First-principles data

r²SCAN+rVV10 gives Cs2TlSbBr6 (P21/c) an average QTAIM charge of Cs of 0.86 e, an average QTAIM charge of Tl of 0.67 e, an average QTAIM charge of Sb of 1.42 e and an average QTAIM charge of Br of -0.64 e.

r²SCAN gives tetragonal Ba2Y2O5 (P4/mmm) a ρ of 5.46 g/cm³.

r²SCAN gives tetragonal LaSc2Ir2 (I4/mmm) an EFG tensor eigenvalue Vzz for La of 7.09 ×10²¹ V/m², a lanthanum electric field gradient (EFG) asymmetry parameter of 0.00, a magnitude of e²qQ/h at the La site of 35.3 MHz, a frequency of the uppermost La NQR line of 7.57 MHz, an EFG tensor eigenvalue Vzz for Sc of 1.25 ×10²¹ V/m² and a scandium electric field gradient (EFG) asymmetry parameter of 0.00.

r²SCAN predicts that hexagonal TaVGaC (P63mc) has a formation enthalpy of -0.56 eV/atom.

r²SCAN+rVV10 gives La3SeS2 (Immm) an EFG tensor eigenvalue Vzz for Se of -1.78 ×10²¹ V/m², a selenium electric field gradient (EFG) asymmetry parameter of 0.33, an EFG tensor eigenvalue Vzz for S of 0.49 ×10²¹ V/m², a sulfur electric field gradient (EFG) asymmetry parameter of 0.14, a magnitude of e²qQ/h at the S site of 0.821 MHz and a frequency of the uppermost S NQR line of 0.412 MHz.

r²SCAN+rVV10 gives trigonal Cs3Mg2CdCl9 (P-3m1) a mean Cs Bader volume of 34.5 Å³, a mean Mg Bader volume of 5.6 Å³, a mean Cd Bader volume of 15.4 Å³ and a mean Cl Bader volume of 29.7 Å³.

r²SCAN gives tetragonal LaRuPtGa2 (P4/nmm) a formation enthalpy of -0.82 eV/atom.

r²SCAN gives monoclinic NbNi2Pt2 (C2/c) a 450 nm reflectance of 61 %, a 550 nm reflectance of 62 %, a 633 nm reflectance of 62 % and a 650 nm reflectance of 62 %.

r²SCAN gives tetragonal SrCu9Ge4 (I4/mcm) a 450 nm reflectance of 54 %, a 550 nm reflectance of 66 %, a 633 nm reflectance of 65 % and a 650 nm reflectance of 64 %.

r²SCAN gives monoclinic La5B2O2N4 (C2/m) a lightness (L*) of 43, a CIE a* of 11, a colour coordinate b* of -8 and a C* value in CIELAB color space of 13.

r²SCAN gives monoclinic NiPt5Zn6 (P2/m) a shortest Ni–Zn bond length of 2.60 Å and a shortest Pt–Zn bond length of 2.60 Å.

r²SCAN gives orthorhombic NiPd14Te (Amm2) an EFG tensor eigenvalue Vzz for Ni of 4.17 ×10²¹ V/m², a nickel electric field gradient (EFG) asymmetry parameter of 0.94, a magnitude of e²qQ/h at the Ni site of 16.3 MHz, a frequency of the uppermost Ni NQR line of 9.28 MHz, an EFG tensor eigenvalue Vzz for Te of -2.87 ×10²¹ V/m² and a tellurium electric field gradient (EFG) asymmetry parameter of 0.13.

r²SCAN gives monoclinic K2AgPu3O12 (C2/m) a valence-band hole effective mass at an angle of 5° to a of 3.7 mₑ, a hole eff. mass (b direction) of 5.8 mₑ and a hole effective mass mh* at 5° from the (001) normal of 35 mₑ.

r²SCAN gives Ac2TcO5 (I4/m) a mh (∥ ab) of 11 mₑ and a mh* (∥ c) of 2.1 mₑ.

r²SCAN gives TbMo6Se8 (R-3) a real dielectric function ε1(633 nm) of 20 and an imaginary part of the dielectric function at 633 nm of 11.

r²SCAN+U gives CoAlF6 (P-1) a theoretical smallest direct gap of 2.34 eV.